r2SCAN+rVV10 gives the band of the antisymmetric Al-C stretch of CH3 bonded to two Al (mixed with the symmetric Al-C stretch of CH3 bonded to Al; one mode per cell) at the reacting site after the step O-SiMe3* + Al2Me6 → O-Al2Me5* + SiMe4 (earlier: SiMe3(NMe2) binds at O-H and loses NMe2 as HNMe2) on OH-terminated α-cristobalite SiO2(101) with 4.9 single Si-OH groups per nm² (1.6 nm² per periodic cell) (remark: not checked against measurements; the product may have lower forms) an infrared intensity (per cell, field normal to the surface) of 2.2 km/mol.